Relaxed structures from a DFT study of interstitial Ar in Ge4SeS3 (P-1)

They can include metastable forms and reference structures, such as a clean host or a free molecule. Learned potentials proposed many of the starting structures, and made any amorphous part.

A periodic cell (ArGe32S24Se8, charge -1, net moment 1 μB), relaxed in DD-RSH-CAM:
65
Lattice="2.3529 -11.3034 -0.0003 -11.5463 -0.0593 -0.0006 -3.515 2.8268 -10.6645" pbc="T T T"
Ge -1.25 -7.322 -9.548
Ge -6.837 -7.399 -9.398
Ge -2.303 -1.796 -9.373
Ge -11.461 0.982 -9.341
Ge -5.738 1.105 -9.303
Ge -10.402 -4.711 -9.163
Ge -4.59 -4.637 -9.17
Ge -7.975 -1.684 -9.229
S -13.87 0.566 -9.055
S -9.199 -7.893 -9.042
S -3.502 -7.815 -8.964
S -10.39 -2.241 -8.966
S -4.671 -2.214 -8.972
S -12.819 -5.006 -8.935
S -6.958 -5.017 -8.856
S -8.12 0.713 -8.925
Se -0.481 -7.853 -7.058
S -10.972 0.612 -6.965
S -5.157 0.656 -6.976
Se -6.423 -7.776 -6.869
Se -1.771 -2.113 -6.866
S -9.838 -5.074 -6.839
S -4.052 -4.945 -6.795
Se -7.562 -2.132 -6.762
Ge -9.545 -7.491 -6.668
Ge -2.771 0.932 -6.7
Ge -1.7 -4.623 -6.596
Ge -10.804 -1.783 -6.648
Ge -5.031 -1.732 -6.627
Ge -8.611 1.012 -6.574
Ge -3.958 -7.324 -6.488
Ge -7.451 -4.681 -6.527
Ge -1.636 -6.99 -4.703
Ge -11.237 -3.837 -3.95
Ge -5.471 -3.834 -4.036
Ge -4.201 -9.577 -3.873
Ge -9.911 -9.471 -3.867
Se -4.996 -6.391 -3.862
S -3.138 -3.23 -3.873
Ge -8.916 -1.14 -3.883
Ge -3.275 -0.841 -3.909
S -1.765 -9.208 -3.783
Ge -7.608 -6.803 -3.838
Se -10.93 -6.372 -3.767
Se -6.342 -0.845 -3.766
Se -12.216 -0.69 -3.745
S -7.533 -9.191 -3.574
S -8.88 -3.529 -3.609
Ge -2.738 -5.855 -2.717
S -4.531 -9.548 -1.567
S -8.157 -6.337 -1.59
S -5.895 -3.561 -1.644
S -0.323 -3.426 -1.631
S 1.066 -9.078 -1.524
Ge -2.791 -3.531 -1.518
S -3.468 -0.888 -1.538
S -9.346 -0.776 -1.538
Ge -1.413 -9.385 -1.392
Ge -8.242 -3.971 -1.275
Ge -5.874 -1.123 -1.266
Ge -0.195 -1.034 -1.271
Ge -6.853 -9.658 -1.224
Ge 0.862 -6.688 -1.245
S -1.823 -7.044 -1.072
Ar -5.083 -6.551 -0.71

A periodic cell (ArGe32S24Se8, charge -2), relaxed in DD-RSH-CAM with forces of up to 0.10 eV/Å left:
65
Lattice="2.3529 -11.3034 -0.0003 -11.5463 -0.0593 -0.0006 -3.515 2.8268 -10.6645" pbc="T T T"
Ge -1.213 -7.347 -9.561
Ge -6.829 -7.409 -9.405
Ge -2.283 -1.812 -9.365
Ge -11.466 0.979 -9.374
Ge -5.735 1.101 -9.336
Ge -10.402 -4.724 -9.165
Ge -7.978 -1.673 -9.234
S -9.205 -7.897 -9.085
Ge -4.541 -4.657 -9.127
S -13.873 0.552 -9.095
S -3.48 -7.824 -8.997
S -12.806 -5.026 -8.952
S -10.389 -2.249 -8.967
S -6.924 -5.025 -8.857
S -4.65 -2.226 -8.943
S -8.123 0.72 -8.945
Se -0.476 -7.848 -7.116
S -10.975 0.613 -6.986
S -5.142 0.655 -6.998
Se -6.471 -7.767 -6.882
S -9.818 -5.093 -6.851
Se -1.774 -2.103 -6.864
Se -7.547 -2.139 -6.776
Ge -9.548 -7.523 -6.707
S -3.995 -4.992 -6.746
Ge -2.754 0.958 -6.741
Ge -1.647 -4.644 -6.583
Ge -10.818 -1.774 -6.647
Ge -5.014 -1.724 -6.613
Ge -8.623 1.034 -6.592
Ge -3.937 -7.39 -6.477
Ge -7.436 -4.695 -6.533
Ge -1.749 -6.921 -4.641
Ge -5.441 -3.847 -4.041
Ge -4.217 -9.553 -3.86
Ge -9.928 -9.462 -3.889
Ge -7.591 -6.801 -3.856
Ge -11.235 -3.854 -3.933
Ge -8.937 -1.147 -3.898
Ge -3.296 -0.822 -3.929
Se -10.967 -6.384 -3.775
Se -4.991 -6.4 -3.842
S -3.129 -3.207 -3.819
Se -6.378 -0.836 -3.785
S -1.822 -9.131 -3.697
Se -12.241 -0.685 -3.744
S -7.541 -9.196 -3.585
S -8.87 -3.534 -3.614
Ge -2.71 -5.837 -2.63
S -5.878 -3.56 -1.657
S -4.542 -9.559 -1.551
S -8.138 -6.341 -1.612
S -0.304 -3.458 -1.62
S -9.371 -0.778 -1.551
S -3.548 -0.762 -1.586
S 1.065 -9.088 -1.548
Ge -2.808 -3.568 -1.461
Ge -1.411 -9.359 -1.297
Ge 0.844 -6.692 -1.261
Ge -8.22 -3.987 -1.285
Ge -5.906 -1.088 -1.289
Ge -0.218 -1.065 -1.275
Ge -6.874 -9.663 -1.232
S -1.774 -6.989 -0.983
Ar -5.074 -6.566 -0.692

A periodic cell (ArGe32S24Se8, charge +1, net moment 1 μB), relaxed in DD-RSH-CAM:
65
Lattice="2.3529 -11.3034 -0.0003 -11.5463 -0.0593 -0.0006 -3.515 2.8268 -10.6645" pbc="T T T"
Ge -4.654 -4.609 -9.715
Ge -13.78 -1.758 -9.573
Ge -8.15 -1.741 -9.562
Ge -12.554 -7.472 -9.541
Ge -6.816 -7.513 -9.473
Ge -10.274 -4.714 -9.548
Ge -5.74 1.127 -9.469
S -12.6 -5.11 -9.36
Ge -11.396 0.965 -9.411
S -6.974 -5.077 -9.265
S -4.668 -2.141 -9.338
S -13.795 0.636 -9.166
S -9.157 -7.95 -9.119
S -3.417 -7.805 -9.094
S -10.455 -2.271 -9.107
S -8.104 0.661 -9.093
S -4.182 -4.976 -7.327
S -9.659 -5.122 -7.178
Ge -5.261 -1.626 -7.185
Se -0.532 -7.838 -7.051
S -5.11 0.627 -7.071
Se -6.313 -7.816 -6.962
Se -7.58 -2.204 -7.02
Se -1.873 -1.916 -7.043
S -10.912 0.539 -7.037
Ge -7.305 -4.818 -6.875
Ge -2.638 0.954 -6.767
Ge -9.589 -7.484 -6.748
Ge -3.808 -7.309 -6.716
Ge -10.826 -1.87 -6.724
Ge -8.55 0.953 -6.707
Ar -1.107 -4.885 -6.182
Ge -3.72 -3.175 -5.983
Ge -9.865 -9.588 -4.016
Ge -4.032 -9.552 -3.988
Ge -7.657 -6.799 -4.001
Ge -1.739 -6.867 -3.867
Ge -8.807 -1.221 -3.945
Se -5.084 -6.397 -3.792
Ge -10.904 -3.996 -3.807
Ge -3.003 -1.159 -3.814
Se -6.301 -0.78 -3.767
S -7.491 -9.208 -3.715
Ge -5.205 -3.909 -3.731
Se -12.067 -0.841 -3.74
S -1.651 -9.262 -3.627
Se -10.796 -6.517 -3.619
S -8.538 -3.602 -3.567
S -2.827 -3.557 -3.388
S -4.572 -9.213 -1.652
S 1.263 -9.304 -1.619
S -7.876 -6.422 -1.597
S -9.188 -0.723 -1.609
S -2.231 -6.417 -1.506
S 0.111 -3.553 -1.464
S -3.444 -0.694 -1.507
Ge -6.968 -9.603 -1.364
S -5.726 -3.523 -1.435
Ge -1.114 -9.583 -1.293
Ge -4.644 -6.821 -1.263
Ge -8.104 -4.028 -1.224
Ge -11.547 -1.163 -1.212
Ge -5.846 -1.071 -1.244
Ge -2.242 -4.022 -1.101
Ge -10.155 -7.018 -0.962

A periodic cell (ArGe32S24Se8, charge +2), relaxed in DD-RSH-CAM:
65
Lattice="2.3529 -11.3034 -0.0003 -11.5463 -0.0593 -0.0006 -3.515 2.8268 -10.6645" pbc="T T T"
Ge -1.212 -7.205 -9.676
Ge -5.89 1.107 -9.493
Ge -6.964 -7.292 -9.383
Ge -2.299 -1.732 -9.364
Ge -4.676 -4.552 -9.279
Ge -11.507 1.059 -9.316
Ge -8.039 -1.655 -9.2
S -3.533 -7.777 -9.141
Ge -10.392 -4.627 -9.141
S -9.288 -7.806 -9.01
S -12.824 -4.919 -9.034
S -4.701 -2.156 -9.014
S -13.9 0.632 -9.003
S -8.218 0.764 -8.996
S -7.026 -4.923 -8.928
S -10.441 -2.17 -8.931
Se -0.561 -7.794 -6.992
S -5.113 0.616 -6.97
Se -6.488 -7.721 -6.883
S -4.101 -4.902 -6.916
S -11.071 0.673 -6.933
S -9.867 -4.991 -6.817
Se -1.822 -2.069 -6.828
Ge -1.732 -4.567 -6.71
Se -7.578 -2.067 -6.741
Ge -8.719 1.065 -6.658
Ge -9.599 -7.39 -6.63
Ge -7.476 -4.612 -6.551
Ge -5.041 -1.837 -6.633
Ge -10.838 -1.737 -6.608
Ge -2.696 0.98 -6.643
Ge -4.061 -7.251 -6.497
Ge -3.918 -9.928 -4.945
Ge -1.499 -6.77 -4.812
Se -4.993 -6.521 -3.96
Ge -7.708 -6.784 -3.916
Ge -11.128 -3.867 -3.902
Ge -5.332 -3.802 -3.884
Ge -8.865 -1.061 -3.881
Ge -9.928 -9.566 -3.802
S -1.982 -9.009 -3.752
Se -10.775 -6.428 -3.79
Ge -3.071 -1.048 -3.801
Se -6.264 -0.907 -3.798
S -7.577 -9.154 -3.6
S -8.798 -3.441 -3.593
S -2.99 -3.446 -3.611
Se -12.079 -0.786 -3.649
Ge -3.481 -7.771 -2.546
S -8.195 -6.264 -1.606
S -5.88 -3.452 -1.561
S -4.488 -9.463 -1.499
S -2.038 -6.413 -1.535
S -0.07 -3.52 -1.511
S -9.22 -0.659 -1.493
S 1.222 -9.112 -1.389
S -3.447 -0.767 -1.399
Ge -2.486 -3.992 -1.261
Ge -8.262 -3.862 -1.262
Ge -6.929 -9.516 -1.244
Ge 0.992 -6.666 -1.234
Ge -11.585 -1.165 -1.184
Ge -5.89 -1.024 -1.242
Ar -5.242 -6.371 -0.754
Ge -1.044 -9.752 -0.624
